transition-state theory on r2SCAN+rVV10 gives the reaction O-H* + HfCp(NMe2)3 → O-Hf(C5H5)(NMe2)2* + HNMe2 (HfCp(NMe2)3 = (cyclopentadienyl)tris(dimethylamido)hafnium) on non-crystalline InGaZnO4 with 6.9 surface OH groups per square nanometer (1.16 nm² cell, gas at 10 Pa) (remark: this method missed its lab check on sticking probabilities; a lower path may exist; one patch of a glass that a learned potential made; the slab has a lower form; with estimated vibrations) a log10 of the prefactor of the reaction from the adsorbed state in s⁻¹ (250 °C) of 13.0 and a log10 of the rate constant of the reaction from the adsorbed state in s⁻¹ (250 °C) of 2.9.

transition-state theory on rev-vdW-DF2//r2SCAN+rVV10 predicts that the reaction RuCp2 → Ru(C5H5)* + C5H5* (RuCp2 = bis(cyclopentadienyl)ruthenium) on clean Co(0001) (0.84 nm² cell, gas at 10 Pa) (remark: this method missed its lab check on sticking probabilities; a higher saddle may lie on the way; crowded by its periodic images; the adsorbed molecule has a nearly broken bond) has a log10 of the rate constant of the reaction from the adsorbed state in s⁻¹ (250 °C) of 4.6.

r2SCAN+rVV10 gives the reaction [C8H17S]* + Mo(CO)6 → [C8H17S]Mo(CO)5* + CO at a full inhibitor layer of 1-octanethiol (bound by OctSH → C8H17S* + ½ H2; 5.6 per nm²), less one molecule per cell, on clean TiN (100) facet (1.78 nm² cell) (remark: not checked against measurements; from a constrained structure, not a true saddle; its electronic state is in doubt; the reference layer relaxed to a lower form) an activation barrier (from the adsorbed state) of 3.10 eV.

HSE06-D3(BJ)//r2SCAN+rVV10 predicts that the reaction Ru(PhEt)* + H2 → RuH(PhEt·H)* on amorphous MoO3 with 4.1 OH per nm² (a model of molybdenum's native oxide), carrying the product of Ru(PhEt)(Et-chd) → Ru(PhEt)* + Et-chd (1.46 nm² cell) (remark: not checked against measurements; a lower path may exist; a structure isn't fully relaxed; an approximate top, which may be no true saddle; includes a rearrangement of the surface; its electronic state is in doubt; one patch of a glass that a learned potential made; the precursor's own reaction is doubtful) has an activation barrier (from the adsorbed state) of 1.50 eV.

transition-state theory on optB88-vdW//r2SCAN+rVV10 gives the reaction [C2H3O2]* + Hf(NMe2)4 → NMe2* + [C2H3O2]Hf(NMe2)3* (Hf(NMe2)4 = tetrakis(dimethylamido)hafnium) at a full inhibitor layer of acetic acid (bound by AcOH → C2H3O2* + ½ H2; 7.2 per nm²), less one molecule per cell, on clean Pt(111) (1.67 nm² cell, gas at 10 Pa) (remark: not checked against measurements; from a constrained structure, not a true saddle; the final products' energy is unknown; with estimated vibrations) a log10 of the net rate per site in s⁻¹, ignoring competing reactions (150 °C) of -32.7, a log10 of the net rate per site in s⁻¹, ignoring competing reactions (250 °C) of -27.4 and a log10 of the net rate per site in s⁻¹, ignoring competing reactions (350 °C) of -24.0.

rev-vdW-DF2//r2SCAN+rVV10 gives the reaction Ru(tmm)(CO)3 → Ru(tmm)(CO)2* + CO* (Ru(tmm)(CO)3 = tricarbonyl(trimethylenemethane)ruthenium) on bare W-terminated (0001) WC (0.88 nm² cell) (remark: r2SCAN+rVV10 missed its lab check on barriers; a lower path may exist; the adsorbed molecule has a nearly broken bond) an activation barrier (from the adsorbed state) of 0.39 eV.

transition-state theory on HSE06-D3(BJ)//r2SCAN+rVV10 gives the reaction [C2H5O]* + Hf(NMe2)4 → NMe2* + [C2H5O]Hf(NMe2)3 (Hf(NMe2)4 = tetrakis(dimethylamido)hafnium) at a full inhibitor layer of ethanol (bound by EtOH + OH* → C2H5O* + H2O; 5.7 per nm²), less one molecule per cell, on wurtzite-type CoO(0001) surface with a bridging OH coverage of 5.7 nm⁻² (model of the native oxide of Co) (1.40 nm² cell, gas at 10 Pa) (remark: not checked against measurements; from a constrained structure, not a true saddle; in the adsorbed product the ligand only bridges to the surface; other bonds change too; with estimated vibrations) a log10 of the reverse rate constant in s⁻¹ (250 °C) of 6.8.

transition-state theory on optB88-vdW//r2SCAN+rVV10 predicts that the reaction [C6H15O3Si]* + Ru(PhEt)(Et-chd) → [C6H15O3Si]Ru(PhEt)* + Et-chd (Ru(PhEt)(Et-chd) = (1-ethyl-1,4-cyclohexadiene)(ethylbenzene)ruthenium) at a full inhibitor layer of trimethoxy(propyl)silane (bound by Si(nPr)(OMe)3 → SiC6H15O3* + ½ H2; 1.9 per nm²), less one molecule per cell, on clean Ru(0001) (1.57 nm² cell, gas at 10 Pa) (remark: not checked against measurements; from a constrained structure, not a true saddle; the constraint may raise the top; with estimated vibrations) has a log10 of the net rate per site in s⁻¹, ignoring competing reactions (150 °C) of -27.5, a log10 of the net rate per site in s⁻¹, ignoring competing reactions (250 °C) of -19.9 and a log10 of the net rate per site in s⁻¹, ignoring competing reactions (350 °C) of -16.5.

transition-state theory on optB88-vdW//r2SCAN+rVV10 predicts that the reaction Si-H* + Hf(NEtMe)4 → Si-NEtMe* + HfH(NEtMe)3 (Hf(NEtMe)4 = tetrakis(ethylmethylamido)hafnium) on 4H-SiC(0001), with one H on each top Si atom (1.56 nm² cell, gas at 10 Pa) (remark: r2SCAN+rVV10 missed its lab check on sticking probabilities; a lower path may exist; on the hexagonally stacked one of this polytype's two terraces; with estimated vibrations) has a log10 of the rate constant of the reaction from the adsorbed state in s⁻¹ (250 °C) of -16.5.

rev-vdW-DF2//r2SCAN+rVV10 gives bis(cyclopentadienyl)dihydridomolybdenum adsorbed on non-crystalline Ta2O5 with 4.7 surface OH groups per square nanometer (1.27 nm² cell) (remark: not checked against measurements; one patch of a glass that a learned potential made; the slab has a lower form) a molecular adsorption energy (negative if bound) of -1.11 eV.

transition-state theory on r2SCAN+rVV10 gives tetraisopropoxohafnium adsorbed on a full inhibitor layer of aniline (bound by aniline + OH* → C6H6N* + H2O; 4.2 per nm²) on non-crystalline HfO2 with 6.7 surface OH groups per square nanometer (1.19 nm² cell) (remark: not checked against measurements; crowded by its periodic images; one patch of a glass that a learned potential made; with estimated vibrations) a Arrhenius activation energy of molecular desorption (250 °C) of 0.94 eV, a log10 of the prefactor of molecular desorption in s⁻¹ (250 °C) of 19.9, a log10 of the rate constant of molecular desorption in s⁻¹ (150 °C) of 8.6, a log10 of the rate constant of molecular desorption in s⁻¹ (250 °C) of 10.8 and a log10 of the rate constant of molecular desorption in s⁻¹ (350 °C) of 12.3.

optB88-vdW//r2SCAN+rVV10 gives the reaction O-H* + MoCl5 → O-MoCl4* + HCl on GaN(0001) with 0.75 ML OH + 0.25 ML H2O on the surface Ga atoms (1.05 nm² cell) (remark: r2SCAN+rVV10 missed its lab check on barriers; a higher saddle may lie on the way; a lower, reacted state exists; includes a surface proton's move; other bonds change too; the polar slab has an unscreened field; the slab has a lower form) an activation barrier (from the adsorbed state) of 1.15 eV.

transition-state theory on optB88-vdW//r2SCAN+rVV10 gives the reaction [C8H20NSi]* + HfCl4 → Cl* + [C8H20NSi]HfCl3* at a full inhibitor layer of butyl(dimethylamino)dimethylsilane (bound by SiMe2(nBu)(NMe2) → SiC8H20N* + ½ H2; 2.0 per nm²) on bare W(110) (1.48 nm² cell, gas at 10 Pa) (remark: not checked against measurements; from a constrained structure, not a true saddle; with estimated vibrations) a log10 of the rate constant of the reaction from the adsorbed state in s⁻¹ (250 °C) of -0.8.

HSE06-D3(BJ)//r2SCAN+rVV10 gives the reaction F* + Hf(MeCp)2Me(OMe) → OMe* + Hf(MeCp)2MeF (Hf(MeCp)2Me(OMe) = methoxo(methyl)bis(methylcyclopentadienyl)hafnium) on amorphous Si3N4 surface with 4.3 F atoms and 4.3 NH groups per nm² (1.16 nm² cell) (remark: r2SCAN+rVV10 missed its lab check on barriers; a higher saddle may lie on the way; its edge-sharing tetrahedra may be unusually reactive; one patch of a glass that a learned potential made; the slab has a lower form) an activation barrier (from the adsorbed state) of 1.14 eV and a transition-state energy (relative to the separated reactants) of -0.04 eV.

transition-state theory on HSE06-D3(BJ)//r2SCAN+rVV10 predicts that MoCl5 adsorbed on a full inhibitor layer of butanethiol (bound by BuSH + OH* → C4H9S* + H2O; 5.8 per nm²), less one molecule per cell, on hydroxylated hexagonal La2O3(0001), with 10.0 OH per nm² (1.20 nm² cell, gas at 10 Pa) (remark: not checked against measurements; its electronic state is in doubt; the slab has a lower form; the surface has many forms, and lower ones may exist; with estimated vibrations) has a log10 of the equilibrium fractional coverage by the intact molecule, ignoring reactions (400 °C) of -7.8.

transition-state theory on r2SCAN+rVV10 gives bis(ethylcyclopentadienyl)ruthenium adsorbed on a full inhibitor layer of aniline (bound by aniline → C6H6N* + ½ H2; 3.9 per nm²), less one molecule per cell, on clean Cu(100) (1.01 nm² cell, gas at 10 Pa) (remark: not checked against measurements; crowded by its periodic images; with estimated vibrations) a log10 of the equilibrium fractional coverage by the intact molecule, ignoring reactions (250 °C) of -6.0.

transition-state theory on optB88-vdW//r2SCAN+rVV10 (no better than guessing on published processes) predicts that the initial uptake of MoF6 with no inhibitor on bare Ru(10-10) versus amorphous Si3N4 with 4.3 NH2 and 4.3 NH per nm² (precursor at 10 Pa) (remark: r2SCAN+rVV10 missed its lab check on sticking probabilities; first steps on ideal surfaces, not a film's selectivity; one patch of a glass that a learned potential made; the limits are for a further step that takes 1 s or no time; the slab has a lower form; this approach missed its lab check on selectivity; uptake on Ru(10-10) may be too high) has a lower limit of log10 of the uptake rate on Ru(10-10) over that on Si3N4 (550 °C) of 1.4 and a upper limit of log10 of the uptake rate on Ru(10-10) over that on Si3N4 (550 °C) of 2.4.

rev-vdW-DF2//r2SCAN+rVV10 predicts that the reaction O-H* + SiH2I2 → O-SiHI2* + H2 at a full inhibitor layer of (dimethylamino)trimethylsilane (bound by SiMe3(NMe2) + H* → SiC3H9* + C2H7N; 2.8 per nm²), less one molecule per cell, on amorphous SiO2 with 4.1 OH per nm² (1.45 nm² cell) (remark: not checked against measurements; one patch of a glass that a learned potential made; the slab has a lower form) has a reaction energy (from the separated reactants to the adsorbed products) of -0.67 eV and a reaction energy (from the separated reactants to the separated products) of -0.60 eV.

rev-vdW-DF2//r2SCAN+rVV10 gives the reaction Ge-H* + MoO2Cl2 → Ge-MoO2Cl* + HCl on hydrogen-passivated Si0.5Ge0.5(100)-(2×1) surface with a single H on every dimer atom (1.22 nm² cell) (remark: r2SCAN+rVV10 missed its lab check on barriers; one random arrangement of the alloy) an activation barrier (from the adsorbed state) of 1.06 eV and a transition-state energy (relative to the separated reactants) of 0.68 eV.

transition-state theory on rev-vdW-DF2//r2SCAN+rVV10 predicts that the reaction O-[C3H9Si]* + MoO2Cl2 → O-MoO2Cl* + [C3H9Si]Cl at a full inhibitor layer of (dimethylamino)trimethylsilane (bound by SiMe3(NMe2) + H* → SiC3H9* + C2H7N; 3.0 per nm²) on hydroxylated monoclinic ZrO2(-111), with 4.5 bridging OH per nm² (1.33 nm² cell, gas at 10 Pa) (remark: not checked against measurements; from a constrained structure, not a true saddle; the top may be a constrained point on the way into the layer; with estimated vibrations) has a log10 of the rate constant of the reaction from the adsorbed state in s⁻¹ (400 °C) of 2.4 and a log10 of the reaction probability per collision (400 °C) of -13.3.

HSE06-D3(BJ)//r2SCAN+rVV10 predicts that the reaction Ru(tmm)(CO)3 → Ru(tmm)(CO)2* + CO (Ru(tmm)(CO)3 = tricarbonyl(trimethylenemethane)ruthenium) at a full inhibitor layer of (dimethylamino)trimethylsilane (bound by SiMe3(NMe2) + H* → SiC3H9* + C2H7N; 3.4 per nm²), less one molecule per cell, on (2×1)-reconstructed Si(100) with each dimer capped by one OH and one H (OH groups all on the same side of the row) (1.18 nm² cell) (remark: not checked against measurements) has a reaction energy (from the separated reactants to the adsorbed products) of 1.11 eV and a reaction energy (from the separated reactants to the separated products) of 1.13 eV.

transition-state theory on r2SCAN+rVV10 gives the reaction MoCl5 → MoCl4* + Cl* at a full inhibitor layer of (dimethylamino)trimethylsilane (bound by SiMe3(NMe2) → SiC5H14N* + H*; 2.7 per nm²) on bare Si-Co-Si-terminated CoSi2(111) surface (1.10 nm² cell, gas at 10 Pa) (remark: not checked against measurements; from a constrained structure, not a true saddle; includes a rearrangement of the surface; other bonds change too; the adsorbed precursor is ionized, so this holds only at about one per cell; the inhibitors move aside, over an unknown barrier; the product can fall back, so it assumes a further step that takes 1 s; the top may be a constrained point on the way into the layer; with estimated vibrations) a log10 of the net rate per site in s⁻¹, ignoring competing reactions (250 °C) of 4.1, a log10 of the net rate per site in s⁻¹, ignoring competing reactions (400 °C) of 3.7 and a log10 of the net rate per site in s⁻¹, ignoring competing reactions (550 °C) of 0.7.

rev-vdW-DF2//r2SCAN+rVV10 predicts that the reaction C2H5* + H2 → C2H6 + H* at a full inhibitor layer of iodoethane (bound by EtI → C2H5* + I*; 2.6 per nm²) on bare Mo(110) (1.54 nm² cell) (remark: r2SCAN+rVV10 missed its lab check on layers' densities and losses) has a reaction energy (from the separated reactants to the adsorbed products) of -0.77 eV, a reaction energy (from the separated reactants to the separated products) of -0.50 eV and a desorption energy of the gaseous product of 0.28 eV.

transition-state theory on HSE06-D3(BJ)//r2SCAN+rVV10 gives MoOCl4 adsorbed on Ge(100)-(2×1), with one H on each dimer atom (1.28 nm² cell) (remark: not checked against measurements; an electron probably moves on adsorption; its electronic state is in doubt) a Arrhenius activation energy of molecular desorption (250 °C) of 1.08 eV, a log10 of the rate constant of molecular desorption in s⁻¹ (150 °C) of 3.3, a log10 of the rate constant of molecular desorption in s⁻¹ (250 °C) of 5.8, a log10 of the rate constant of molecular desorption in s⁻¹ (350 °C) of 7.5 and a log10 of the rate constant of molecular desorption in s⁻¹ (450 °C) of 8.6.

transition-state theory on HSE06-D3(BJ)//r2SCAN+rVV10 gives the reaction Mo(PhEt)2 → Mo(PhEt)* + PhEt (Mo(PhEt)2 = bis(ethylbenzene)molybdenum) on AlN(0001) with 0.75 ML NH2 + 0.25 ML NH3 on the surface Al atoms (1.00 nm² cell, gas at 10 Pa) (remark: r2SCAN+rVV10 missed its lab check on sticking probabilities; a higher saddle may lie on the way; a lower path may exist; a structure isn't fully relaxed; an unconfirmed saddle; from a constrained structure, not a true saddle; its electronic state is in doubt; the polar slab has an unscreened field) a log10 of the net rate per site in s⁻¹, ignoring competing reactions (150 °C) of -14.5, a log10 of the net rate per site in s⁻¹, ignoring competing reactions (250 °C) of -11.7, a log10 of the net rate per site in s⁻¹, ignoring competing reactions (350 °C) of -9.7 and a log10 of the net rate per site in s⁻¹, ignoring competing reactions (450 °C) of -8.3.

r2SCAN+rVV10 gives the reaction O-H* + MoCl5 → O-MoCl4* + HCl on rutile SnO2(110) bearing 4.7 on-top (terminal) OH and 4.7 bridging OH per square nanometre (1.29 nm² cell) (remark: this method missed its lab check on barriers; other bonds change too; sensitive to the slab's thickness; the saddle may be that of another motion) a transition-state energy (relative to the separated reactants) of -1.19 eV.

transition-state theory on optB88-vdW//r2SCAN+rVV10 gives the reaction [C4H9O3P]H* + MoCl5 → [C4H9O3P]MoCl4* + HCl at a full inhibitor layer of butylphosphonic acid (bound by BuPO3H2 → PC4H10O3* + ½ H2; 5.2 per nm²), less one molecule per cell, on bare c-TaN(100) (distorted) (1.54 nm² cell, gas at 10 Pa) (remark: not checked against measurements; a structure isn't fully relaxed; an upper limit; each molecule is taken to wait as the bound ion; from a constrained structure, not a true saddle; its electronic state is in doubt; the adsorbed precursor is ionized, so this holds only at about one per cell; the final products' energy is unknown; the ideal slab's distortion is peculiar to this cell; the reference layer relaxed to a lower form; the true top may be higher; with estimated vibrations) a log10 of the net rate per site in s⁻¹, ignoring competing reactions (250 °C) of -14.5, a log10 of the net rate per site in s⁻¹, ignoring competing reactions (400 °C) of -9.0 and a log10 of the net rate per site in s⁻¹, ignoring competing reactions (550 °C) of -5.6.